HfGe (space group Pnma, no. 62), dilute solid solution of gold | r²SCAN | dilute heat of solution of Au 0.27 eV | solution enthalpy ΔH_sol of Au at the solid solubility limit 0.50 eV | volume change per Au solute atom 5.3 Å³ | E_bind(Au–vac) 0.19 eV